Compound & Symmetry & System & Method & Remark & Substitutional energy [eV] \\
\hline
Zr$_3$Co$_2$PtAl$_3$ & P-62m & Rh on the Co site (Rh$_{\mathrm{Co}}$), 1 in 6 & OFR2 & doubtful: it includes the strain energy of another functional's geometry & -0.92 \\
BeTe & P4$_2$/mnm & S on the Te site (S$_{\mathrm{Te}}$), 1 in 16 & DFT (r2SCAN) & - & -1.04 \\
Co$_2$HfSi$_2$ & I4/mmm & Re on the Si site (Re$_{\mathrm{Si}}$), 1 in 10 & rev-vdW-DF2 & doubtful: it includes the strain energy of another functional's geometry & 3.08 \\
TiTaMoAl & P4mm & Hf on the Ta site (Hf$_{\mathrm{Ta}}$), 1 in 8 & hybrid DFT (HSE06) & doubtful: it includes the strain energy of another functional's geometry & 0.13 \\
Sr$_2$Ag$_3$Zn$_4$Sn & C222 & Cd on the Zn site (Cd$_{\mathrm{Zn}}$) (site 1 of 3), 1 in 12 & MACE-MPA-0 (machine-learned potential) & - & -0.04 \\
Ca3LaPd4 & P4/mmm & Ba substituting for La, 1 in 4 & DFT (PBEsol) & - & 0.80 \\
Sr3Ga3Si2SbO14 & P321 & In substituting for Ga, 1 in 6 & DFT (r2SCAN) & - & 1.19 \\
Cu$_3$AsS$_4$ & P-43m & Ge on the S site (Ge$_{\mathrm{S}}$), 1 in 16 & PBEsol+D3(BJ) & doubtful: it includes the strain energy of another functional's geometry & 1.48 \\
Mg$_2$SnZnO$_4$ & Pmm2 & Al on the Zn site (Al$_{\mathrm{Zn}}$), 1 in 4 & r²SCAN+D3(BJ)-ATM & - & -1.79 \\
ZrNi$_2$Si$_2$ & I4/mmm & vanadium on the Si site, 1 in 10 & r²SCAN+rVV10+SOC & - & 2.91 \\
MnPt$_8$ & I4/mmm & Ni on the Pt site (Ni$_{\mathrm{Pt}}$) (next to 1 Mn and 11 Pt), 1 in 24 & DFT (PBEsol) & - & 0.07 \\
Co$_2$AlSi$_2$ & P-3m1 & Ru on the Co site (Ru$_{\mathrm{Co}}$), 1 in 12 & r²SCAN+rVV10 & - & 0.37 \\
BaSe$_3$ & Cmcm & As on the Se site (As$_{\mathrm{Se}}$) (5-fold site), 1 in 24 & TM & doubtful: it includes the strain energy of another functional's geometry & 1.54 \\
Ta2GaC MAX phase & P63/mmc & P substituting for C, 1 in 8 & r²SCAN+SOC & doubtful: it includes the strain energy of another functional's geometry & 2.37 \\
Mg$_3$Zn$_3$S$_2$Te$_4$ & P1 & Bi on the Mg site (Bi$_{\mathrm{Mg}}$) (next to 2 S and 2 Te), 1 in 9 & DFT (PBEsol) & - & 3.04 \\
Ti2NbVO8 & Immm & Zr substituting for Ti, 1 in 8 & hybrid DFT (HSE06) & doubtful: it includes the strain energy of another functional's geometry & -0.82 \\